Computed values

| compound | case | theory | remark | result |
|---|---|---|---|---|
| Cmcm NaAlF<sub>4</sub>(010)/P-31m CaSb<sub>2</sub>O<sub>6</sub>(10-12) junction | - | r2SCAN+rVV10 | - | work of separation W<sub>sep</sub> 0.78 J/m²; minimum interfacial distance 2.24 Å; interface dipole potential -0.76 eV |
| Pnnm RuSb<sub>2</sub>(110) with a Pm-3m SrTiO<sub>3</sub>(110) overlayer | - | r2SCAN+rVV10 with HSE06 band edges | - | valence-band edge of SrTiO<sub>3</sub> above that of RuSb<sub>2</sub> -2.62 eV; conduction-band edge of SrTiO<sub>3</sub> above that of RuSb<sub>2</sub> 0.19 eV |
| P4/mbm KAlF<sub>4</sub>(001) with a Pnna GeAsSe(001) overlayer | - | r2SCAN+rVV10 with HSE06 band edges | - | valence-band edge of GeAsSe above that of KAlF<sub>4</sub> 2.20 eV; conduction-band edge of GeAsSe above that of KAlF<sub>4</sub> -5.22 eV |
| H-terminated diamond(100) with a HfW<sub>2</sub> overlayer | - | r2SCAN with HSE06 band edges | this method failed its lab check | n-type Schottky barrier 4.60 eV; p-type Schottky barrier 0.70 eV |
| F-43m ZnSe(110)/P4<sub>1</sub>2<sub>1</sub>2 SiO<sub>2</sub>(100) junction | - | r2SCAN+rVV10 | - | minimum interfacial distance 1.84 Å |
| InSb/Hg0.25Mg0.75Te on InSb(110) | - | HSE06+SOC | this method failed a lab check: barrier for electrons | conduction-band edge of Hg<sub>0.25</sub>Mg<sub>0.75</sub>Te above that of InSb 0.590 eV |
| Os(0001) deposited on β-silicon nitride-type Si<sub>3</sub>N<sub>4</sub>(10−10) | - | r2SCAN+rVV10 | - | interfacial separation 2.01 Å |
| Pm-3m LiTl(100)/P3<sub>1</sub>21 GeO<sub>2</sub>(10-11) junction | - | r2SCAN+rVV10 | - | minimum interfacial distance 1.88 Å; interface dipole potential -1.47 eV |
| Pm-3m PrHg(111)/P-3m1 PtS<sub>2</sub>(0001) junction | - | r2SCAN+rVV10 | - | minimum interfacial distance 2.64 Å; interface dipole potential -2.75 eV |
| F_i at the In<sub>0.25</sub>Ga<sub>0.75</sub>As/GaAs(001) heterointerface | 0.78×10¹⁴ per cm² | r2SCAN meta-GGA | - | interfacial segregation energy relative to bulk GaAs -0.18 eV; interfacial segregation energy relative to bulk In<sub>0.25</sub>Ga<sub>0.75</sub>As 0.01 eV |
| crystalline Mo<sub>3</sub>TiC<sub>4</sub> on amorphous Al<sub>2</sub>O<sub>3</sub>, interfacial oxygen 7 nm⁻² | - | r2SCAN meta-GGA | a learned potential made the glass | vacuum work function of the separated metal slab 5.309 eV |
| GaN/amorphous Al<sub>0.8</sub>Ta<sub>0.2</sub>O<sub>1.46</sub>N<sub>0.16</sub> interface | - | dielectric-dependent PBE0 | a learned potential made the glass | calculated band gap of the dielectric 6.268 eV |
| Fm-3m CaS(100) with a Fm-3m PbTe(100) overlayer | - | r2SCAN+rVV10 with HSE06 band edges | - | valence-band edge of PbTe above that of CaS 1.13 eV |
| La on ZnO(000-1) | - | r2SCAN meta-GGA | - | energy per unit interface area -9.67 J/m² |
| InP(100) with a LaCu<sub>2</sub> overlayer | - | r2SCAN meta-GGA | - | energy per unit interface area -1.35 J/m² |
| 3C-SiC(110) with a VRh<sub>3</sub> overlayer | - | r2SCAN meta-GGA | - | energy per unit interface area 1.57 J/m² |